First-principles data

- hexagonal LaCa7 in No. 187: LDA+SOC electronic DOS in a window of about ±0.2 eV centered on the Fermi energy 1.608 states/eV per atom